DFT results

Crystal; Symmetry; Theory; E_mix (ref. CsGaSbH and CsGaAsH, both P3m1) [meV per atom]
Cs3Ga3Sb2AsH3; R3; WC; 0.353